Crystal, Symmetry, System, Theory, Result
dihafnium sulfide, P6_3/mmc, -2.4% [1-100] uniaxial strain, MACE-MPA-0 (machine-learned potential), "energy relative to the unstrained cell 6.822 meV/atom; uniaxial stress, positive in tension -4.459 GPa"
Al5Co4Ru, Cmmm, "biaxial ε∥ = -2.4%, (001) plane", MACE-MPA-0 (machine-learned potential), "energy relative to the unstrained cell 14.43 meV/atom; mean in-plane stress, positive in tension -8.012 GPa"